Task: estimate the r2SCAN, against HSE06's band edges result for Be on Al's site in InAlS3 (space group P61).
Answer: acceptor transition level of the dopant relative to the valence-band maximum 1.06 eV

Q: What does HSE06 give for Cd2 Se3 Zn1 (space group Cmc21)?
A: The E_form is -0.79 eV/atom.

Q: What does r2SCAN+rVV10 give for B5 Ba10 Cu1 N12 (space group C2/m)?
A: The magnetization M is 0.00 Bohr magnetons per atom.

Q: What does r2SCAN give for N11 Zr9 (space group P2/m)?
A: The bulk elastic modulus is 154 GPa.

Q: What does r2SCAN give for the (110) surface of BaCaGa4O8 (space group Imm2)?
A: The specific surface energy is 1.43 J m-2.

Task: estimate the r2SCAN result for Mg1 O6 Sn2 Sr1 (space group P42/nmc).
Answer: E_form -2.35 eV/atom

Task: estimate the r2SCAN result for CaSn(PO4)2 (space group C2/m).
Answer: cell volume per atom 12.6 Å3/atom

Task: estimate the r2SCAN result for Si2 Th1 Y1 (space group P21/m).
Answer: E_form -0.79 eV/atom